1. InBi4Te7 (#164), neutral tellurium on the bismuth site (site 1 of 2), 36-atom cell: HSE06+D3(BJ) (remark: doubtful: the average over energy may be far from the value at the Fermi level itself, and can even change the other way) density of states within about 0.4 eV of the Fermi energy 0.166 states/eV per atom